Simulation summary

ωB97M-V//ωB97X-D3(BJ) predicts that gaseous Ag(NH3) (name: amminesilver) has a weight of Ag-centered 5s orbitals in the fragmented anion's excess-electron orbital of 98 % and a square root of the mean-square radius of the fragmented anion's excess-electron orbital of 2.4 Å.